Within rev-vdW-DF2, the band of the rock of SiH3 bonded to Ge (4 modes per cell) at the reacting site after the step Si2H6(g) → SiH3* + SiH3* (at neighbouring atoms of two dimers in one row (bare Ge and bare Ge)) on Si(001)-2×1 with adsorbed H on all spectator sites (2.4 nm² cell) (remark: not checked against measurements; the product may have lower forms) is found to have an IR intensity per cell with the field normal to the surface of 1.8 km/mol.